{"formula": "V2AlC", "sg": "P63/mmc", "case": "Ge on Al's site", "xc": "r2SCAN", "Ge magnetic moment [Bohr magnetons]": 0, "trace of the relaxation volume tensor [Å3]": -1.1, "nearest Ge–V separation [Å]": 2.70, "nearest Ge–Al separation [Å]": 2.92}